compound & symmetry & case & method & remark & result \\
\hline
Li2CdGeO4 & C2/m & - & r²SCAN & - & hole mass (harmonic mean over directions) 1.536 m_e \\
tantalum oxide (Ta2O5) & Pmmn & ε_biax = +3% in the (100) plane, all other strains zero & PW91 & - & hole mass (harmonic mean over directions) 2.422 m_e \\
calcium hafnium nitride (Ca4HfN4) & P-1 & - & GGA-PBEsol & doubtful & hole mass (harmonic mean over directions) 2.112 m_e \\
rubidium thorium copper sulfide (RbThCuS3) & Cmcm & - & r²SCAN & doubtful & hole mass (harmonic mean over directions) 1.129 m_e \\
Cd3SeTe2 & I-4m2 & - & GGA-PBE & - & hole mass (harmonic mean over directions) 0.120 m_e \\
barium calcium fluoride (BaCaF4) & R-3m & - & GGA-PBEsol & - & hole mass (harmonic mean over directions) 3.571 m_e \\
WMo2S4Se2 & Cm & -1.5% uniaxial strain parallel to [010] & PBE+D3(BJ) & - & hole mass (harmonic mean over directions) 0.787 m_e; energy relative to the unstrained cell 2.838 meV/atom; uniaxial stress, positive in tension -3.287 GPa \\
beryllium zinc sulfide (BeZnS2) & R3m & +3% biaxial strain parallel to (0001) & PBE+U & - & hole mass (harmonic mean over directions) 0.558 m_e; energy relative to the unstrained cell 14.68 meV/atom; mean in-plane stress, positive in tension 4.512 GPa \\
rock-salt AgCl & Fm-3m & +2.4% biaxial strain in the (111) plane & PBE+D3(BJ) & doubtful & hole mass (harmonic mean over directions) 0.674 m_e \\
zinc cadmium telluride (Zn2CdTe3) & Cmc2_1 & - & GGA-PBE & - & hole mass (harmonic mean over directions) 0.195 m_e \\
cubic SrTiO3 & Pm-3m & at 4 GPa & GGA-PBE & doubtful & hole mass (harmonic mean over directions) 1.104 m_e \\
magnesium lanthanum scandium oxide (MgLaScO4) & I4mm & - & GGA-PBE & - & hole mass (harmonic mean over directions) 2.375 m_e \\